DFT results

Q: What does r2SCAN+rVV10 on r2SCAN geometries give for one impact of a neutral 50 eV Ar atom on β-Si3N4(0001) (clean, reconstructed surface) (incidence along the surface normal, lateral distance 0.67 Å to the N atom 0.5 Å below the top and 1.64 Å to the Si atom 0.9 Å below the top, slab temperature 0 K) (remark: not checked against measurements; one trajectory, not a mean)?
A: The reaction energy for initial slab + free projectile → relaxed slab + outgoing species at rest is 4.61 eV.